DFT results

formula	system	functional	remark	total stretching-mode intensity I_IR before the reaction step (surface-normal field) [km/mol]
amorphous SiO2 slab bearing 4.1 OH per square nanometer of surface	those unreacted O-H bonds that were held in place (1 per cell) around the step O-H* + O-HfBr3* → (O)2HfBr2* + HBr (earlier: HfBr4 binds at O-H and loses Br as HBr), 1.5 nm² cell	finite-field PBEsol	not checked against measurements; one small patch, and a learned potential made the glass; each bond is taken as a local mode	0.0